Computed values

We ran DFT (r2SCAN) on rhombohedral Ni2BaGe (R-3m) and found that its resistivity × MFP, worst axis is 70.2 ×10⁻¹⁶ Ω m².
When monoclinic GaSc6Te5 (C2/m) is calculated with r²SCAN+rVV10, the resistivity × MFP, worst axis is 22.5 ×10⁻¹⁶ Ω m².
We ran DFT (r2SCAN) on hexagonal MoMg2B6 (P6/mmm) and found that its resistivity × MFP, worst axis is 49.5 ×10⁻¹⁶ Ω m².
We ran DFT (r2SCAN) on monoclinic Ga2Pd8B (C2/m) and found that its resistivity × MFP, worst axis is 15.4 ×10⁻¹⁶ Ω m².
We ran DFT (r2SCAN) on trigonal ZnAu6Y2 (P-3m1) and found that its resistivity × MFP, worst axis is 15.9 ×10⁻¹⁶ Ω m².
We ran DFT (r2SCAN) on tetragonal Pd2Mg4Sr (P42/mnm) and found that its resistivity × MFP, worst axis is 15.5 ×10⁻¹⁶ Ω m².
We ran DFT (r2SCAN) on orthorhombic ordered Sr0.5Ca0.5Pd (Amm2) and found that its resistivity × MFP, worst axis is 63.4 ×10⁻¹⁶ Ω m².
We ran DFT (r2SCAN) on tetragonal Ir4LaGe6 (I-42m) and found that its resistivity × MFP, worst axis is 742 ×10⁻¹⁶ Ω m².
We ran DFT (r2SCAN) on tetragonal InSc2Y (P4/mmm) and found that its resistivity × MFP, worst axis is 29.4 ×10⁻¹⁶ Ω m² and its transport spin polarization is 28 %.
When monoclinic BiSb2 (Cm) is calculated with r²SCAN+rVV10, the resistivity × MFP, worst axis is 353 ×10⁻¹⁶ Ω m².
We ran DFT (r2SCAN) on rhombohedral CoNb (R-3m) and found that its resistivity × MFP, worst axis is 33.5 ×10⁻¹⁶ Ω m² and its transport spin polarization is 2 %.
We ran DFT (r2SCAN) on tetragonal SnPt6Mn (P4/mmm) and found that its resistivity × MFP, worst axis is 11.3 ×10⁻¹⁶ Ω m² and its transport spin polarization is 16 %.
When Y2Fe2Ir3B4 (Fmmm) is calculated with DFT (r2SCAN), the resistivity × MFP, worst axis is 34.2 ×10⁻¹⁶ Ω m².
We ran DFT (r2SCAN) on orthorhombic RhNiW (Imm2) and found that its resistivity × MFP, worst axis is 19.0 ×10⁻¹⁶ Ω m².
We ran DFT (r2SCAN) on CaNi2GeAs (I4mm) and found that its resistivity × MFP, worst axis is 11.9 ×10⁻¹⁶ Ω m².
We ran DFT (r2SCAN) on rhombohedral Ga2Zr5C3 (R-3m) and found that its resistivity × MFP, worst axis is 91.1 ×10⁻¹⁶ Ω m².
We ran DFT (r2SCAN) on monoclinic SnIn2Mg8 (C2/m) and found that its resistivity × MFP, worst axis is 12.3 ×10⁻¹⁶ Ω m².
We ran DFT (r2SCAN) on triclinic Ru4Fe2Y3 (P-1) and found that its resistivity × MFP, worst axis is 25.7 ×10⁻¹⁶ Ω m² and its transport spin polarization is -14 %.
When monoclinic Rh7La3Sb4 (C2/m) is calculated with DFT (r2SCAN), the resistivity × MFP, worst axis is 43.4 ×10⁻¹⁶ Ω m².
When rhombohedral Sn3Ag3Se8 (R-3m) is calculated with r²SCAN+rVV10, the resistivity × MFP, worst axis is 62.5 ×10⁻¹⁶ Ω m² and the transport spin polarization is -21 %.
When rhombohedral Ag2Mg15Ba2 (R-3m) is calculated with DFT (r2SCAN), the resistivity × MFP, worst axis is 26.1 ×10⁻¹⁶ Ω m².
When orthorhombic Zn2AuMgSr (Imm2) is calculated with DFT (r2SCAN), the resistivity × MFP, worst axis is 14.6 ×10⁻¹⁶ Ω m².
When monoclinic Al7Rh4La3 (C2/m) is calculated with DFT (r2SCAN), the resistivity × MFP, worst axis is 38.5 ×10⁻¹⁶ Ω m².
We ran DFT (r2SCAN) on tetragonal Ag3La4 (I4/mmm) and found that its resistivity × MFP, worst axis is 33.0 ×10⁻¹⁶ Ω m² and its transport spin polarization is -7 %.